Calculated properties

compound; space group; functional; r2SCAN band gap without spin-orbit coupling [eV]
C30H32N6O2; P-1; r²SCAN; 3.10
tetragonal cesium yttrium sulfide CsYS₄; P4/nbm; r²SCAN; 1.38
monoclinic Cd₂Ge₂As₃P; C2; r²SCAN; 0.45
rhombohedral AgSbF₆; R3̄; r²SCAN; 2.33
monoclinic Li₃MgCO₇P; P2₁; r²SCAN; 6.34
tetragonal potassium cadmium chloride K₃CdCl₅; I4/mcm; r²SCAN; 3.94
Hg6Si2O7; C2/m; r²SCAN; 1.83
monoclinic Li₂InHP₂O₈; P2₁; r²SCAN; 4.96
trigonal AgGaSe₂O₈; P3̄; r²SCAN; 2.74
perovskite BiSrO₃; -; r²SCAN; 0.72
orthorhombic IrGeP; Pmn2₁; r²SCAN; 0.17
hexagonal Cs₂TeF₆; P6₃mc; r²SCAN; 4.78
cubic Ba₄GeAs₄; P4̄3n; r²SCAN; 1.15
K2AgAuO4; Amm2; r²SCAN; 1.03
monoclinic LiNa₂BO₃; C2; r²SCAN; 4.38
orthorhombic C₁₆H₂₀S₂; C222₁; r²SCAN; 1.91
trigonal Ca₂O₂H₂BrCl; P3m1; r²SCAN; 5.19
monoclinic indium gallium nitride InGa₇N₈; Cm; r²SCAN; 1.87
monoclinic Lu₂Te₄O₁₁; C2/c; r²SCAN; 3.77
CaYb(CN2)I2; Cm; r²SCAN; 1.08
RhI2Br; C2/m; r²SCAN; 1.06
monoclinic AuKGeS₃; P2₁/c; r²SCAN; 2.52
trigonal CaBrCl; P3m1; r²SCAN; 5.36
orthorhombic Cs₂H₂Cl₃F; Fmm2; r²SCAN; 5.56